1. Li8PoTe3 (Pm-3m, No. 221): HSE06 volume 23.2 Å³/atom
2. NaAlSe2 (I-42d, No. 122): GW (G0W0@HSE06) theoretical smallest direct gap 4.637 eV
3. RbLi2BiBr3Cl3 (P1, No. 1), under biaxial strain of -0.5% in the (100) plane: r2SCAN+D3(BJ) mean electronic relative permittivity 2.939, long-wavelength refractive index (mean over directions) 1.714
4. Ge4SiC3 (P3m1, No. 156): r2SCAN (remark: without LO-TO splitting) highest zone-center phonon frequency 976 cm-1